Computed values

Compound & Space group & Functional & Result \\
\hline
VRu2Rh8 & C2/m & DFT-r2SCAN & interband part of Im ε(ω) at a photon energy of 3 eV 19; interband part of Im ε(ω) at a photon energy of 5 eV 4.5 \\
trigonal Y$_2$TeO$_6$ & P321 & DFT-HSE06 & computed E$_g$^dir 5.32 eV; computed energy gap including spin-orbit interaction 5.20 eV; computed minimum vertical band gap in the presence of SOC 5.32 eV \\
orthorhombic Y$_4$InAlO & Cmcm & DFT-r2SCAN & Al 3p orbital occupancy per atom 2.6; E$_F$-referenced center of mass of the occupied Al 3p partial DOS -1.42 eV; O 2p orbital occupancy per atom 4.9; E$_F$-referenced center of mass of the occupied O 2p partial DOS -6.12 eV \\
monoclinic Y$_5$MgSe$_6$ & C2/m & DFT-r2SCAN & Bader volume averaged over Y sites 16.3 Å3; Bader volume averaged over Mg sites 6.1 Å3; Bader volume averaged over Se sites 32.2 Å3 \\